DFT results

[DFT-r2SCAN] Mo2Sn3Sb (Fmm2, no. 42): volume per atom = 21 Å³ per atom
[r2SCAN+D3(BJ)] In4AlGaP2As4 (Cm, no. 8): volume per atom = 25 Å³ per atom
[vdW-DF3-opt2] K2HfWO6 (Fm-3m, no. 225): volume per atom = 13 Å³ per atom
[DFT-HSE06] MnCu2Al3 (Cmmm, no. 65) (remark: doubtful: it relaxed to a cell whose proportions differ from the given one's by over 8%): volume per atom = 14 Å³ per atom